Calculated properties

An O atom (bonded to 2 In and 2 Zn; 3.84 Å from the defect) at interstitial H (charge -1; as a hydroxyl; nearest metals Zn at 2.4 Å, Zn at 2.5 Å, Ga at 2.5 Å, Zn at 2.9 Å and Zn at 3.1 Å) in a-InGaZnO₄ model prepared by cooling at 270 K/ps was studied in HSE06 on r²SCAN geometries (remark: such values missed their lab check; a learned potential made the glass; metals trap two of the electrons, and in HSE06 such forms are almost never as stable as charge +1), where its ¹⁷O C_Q equals -3.61 MHz.

Within DFT-r2SCAN, an O atom (bonded to 4 In; 3.66 Å from the defect) at an O vacancy holding one H (charge +1; as H on metal; the missing O was bonded to 3 In; nearest metals In at 2.3 Å, In at 2.7 Å, In at 2.8 Å, In at 2.8 Å and In at 3.6 Å) in In₂O₃ in the amorphous phase (remark: such values missed their lab check; a learned potential made the glass) is found to have a ¹⁷O C_Q of 1.48 MHz and an EFG asymmetry parameter η of 0.45.

An O atom (bonded to 3 In; 3.14 Å from the defect) at interstitial H (charge -1; as H on metal; nearest metals Zn at 1.6 Å, In at 1.8 Å, In at 3.0 Å, Ga at 3.2 Å and In at 3.2 Å) in amorphous multicomponent oxide with In, Ga and Zn cations in a mole ratio of 4:1:1 was studied in DFT-r2SCAN (remark: such values missed their lab check; a learned potential made the glass; usually not the lowest form at this charge), where its ¹⁷O C_Q equals 4.44 MHz and its EFG asymmetry parameter η equals 0.28.

An O atom (bonded to 1 In, 1 Ga and 2 Zn; 2.92 Å from the defect) at interstitial H (charge +1; as a hydroxyl; nearest metals Ga at 2.5 Å, Zn at 2.6 Å, In at 2.8 Å, In at 2.8 Å and In at 3.0 Å) in amorphous multicomponent oxide with In, Ga and Zn cations in a mole ratio of 2:2:1 was studied in LAK on r²SCAN geometries (remark: such values missed their lab check; a learned potential made the glass), where its ¹⁷O C_Q equals 2.09 MHz.

An O atom (bonded to 3 In and 1 Ga at 1.97 to 2.34 Å) in amorphous multicomponent oxide with In, Ga and Zn cations in a mole ratio of 2:1:1 (defect-free, quenched sample 2) was studied in LAK on r²SCAN geometries (remark: such values missed their lab check; a learned potential made the glass), where its ¹⁷O C_Q equals -3.56 MHz.

Within HSE06 on r²SCAN geometries, an O atom (bonded to 3 Ga; 3.63 Å from the defect) at interstitial H (charge -1; as H on metal; nearest metals Ga at 1.6 Å, Ga at 1.7 Å, Ga at 2.9 Å, Ga at 3.1 Å and Ga at 3.2 Å) in amorphous multicomponent oxide with In, Ga and Zn cations in a mole ratio of 1:4:1 (remark: such values missed their lab check; a learned potential made the glass; usually not the lowest form at this charge) is found to have a ¹⁷O C_Q of 5.36 MHz.

An O atom (bonded to 2 In and 1 Ga; 2.95 Å from the defect) at an O vacancy holding one H (charge -1; as H on metal; the missing O was bonded to 1 In and 2 Ga; nearest metals Ga at 1.9 Å, Ga at 2.1 Å, In at 2.2 Å, In at 3.5 Å and Ga at 3.7 Å) in non-crystalline In-Ga oxide of metal composition In:Ga = 1:1 was studied in LAK on r²SCAN geometries (remark: such values missed their lab check; a learned potential made the glass; metals trap two of the electrons, and in HSE06 such forms are almost never as stable as charge +1; the sign means little, as η is near 1), where its ¹⁷O C_Q equals 4.89 MHz.

An O atom (bonded to 1 In, 2 Ga and 1 Zn; to 1 In and 2 Ga without the defect; 3.83 Å from the defect) at an O vacancy (charge +2; the missing O was bonded to 1 In, 1 Ga and 1 Zn; nearest metals In at 2.4 Å, Zn at 2.4 Å, Ga at 3.2 Å, Ga at 3.3 Å and In at 3.4 Å) in amorphous multicomponent oxide with In, Ga and Zn cations in a mole ratio of 1:3:2 was studied in DFT-r2SCAN (remark: such values missed their lab check; a learned potential made the glass; includes a lasting rearrangement of the glass), where its ¹⁷O C_Q equals -3.82 MHz and its EFG asymmetry parameter η equals 0.79.

An O atom (bonded to 1 In and 3 Zn at 1.92 to 2.24 Å) in non-crystalline In-Zn oxide of metal composition In:Zn = 1:3 (defect-free, quenched sample 3) was studied in HSE06 on r²SCAN geometries (remark: such values missed their lab check; a learned potential made the glass), where its ¹⁷O C_Q equals 2.69 MHz.

Within LAK on r²SCAN geometries, an O atom (bonded to 3 Ga at 1.91 to 1.95 Å) in Ga₂O₃ in the amorphous phase (defect-free, quenched sample 2) (remark: such values missed their lab check; a learned potential made the glass) is found to have a ¹⁷O C_Q of 4.68 MHz.

Within HSE06 on r²SCAN geometries, an O atom (bonded to 1 In and 2 Zn; to 1 In, 1 Ga and 2 Zn without the defect; 2.02 Å from the defect) at an O vacancy (charge +2; the missing O was bonded to 3 In and 1 Zn; nearest metals In at 2.1 Å, Zn at 2.1 Å, In at 2.3 Å, In at 2.7 Å and In at 3.3 Å) in amorphous In-Ga-Zn oxide (In:Ga:Zn = 2:1:2) (remark: such values missed their lab check; a learned potential made the glass) is found to have a ¹⁷O C_Q of 5.95 MHz.

An O atom (bonded to 3 In; to 3 In and 1 Zn without the defect; 2.15 Å from the defect) at interstitial H (charge -1; as a hydroxyl; nearest metals Zn at 2.6 Å, In at 2.6 Å, Zn at 3.0 Å, In at 3.0 Å and In at 3.2 Å) in amorphous multicomponent oxide with In, Ga and Zn cations in a mole ratio of 5:1:3 was studied in HSE06 on r²SCAN geometries (remark: such values missed their lab check; a learned potential made the glass; it may ionize in a larger cell; metals trap two of the electrons, and in HSE06 such forms are almost never as stable as charge +1; includes a lasting rearrangement of the glass), where its ¹⁷O C_Q equals 3.71 MHz.

An O atom (bonded to 2 In and 2 Zn; 2.83 Å from the defect) at an O vacancy (charge +2; the missing O was bonded to 4 Zn; nearest metals Zn at 2.2 Å, Zn at 2.3 Å, Zn at 2.5 Å, Zn at 2.6 Å and Zn at 2.7 Å) in amorphous In-Ga-Zn oxide (In:Ga:Zn = 1:3:6) was studied in LAK on r²SCAN geometries (remark: such values missed their lab check; a learned potential made the glass), where its ¹⁷O C_Q equals 2.37 MHz.

Within LAK on r²SCAN geometries, an O atom (bonded to 3 In and 1 Zn; 3.31 Å from the defect) at an O vacancy (charge 0; the missing O was bonded to 4 In; nearest metals In at 2.2 Å, In at 2.2 Å, In at 2.4 Å, In at 2.4 Å and In at 3.1 Å) in amorphous multicomponent oxide with In, Ga and Zn cations in a mole ratio of 4:2:3 (remark: such values missed their lab check; a learned potential made the glass) is found to have a ¹⁷O C_Q of 2.28 MHz.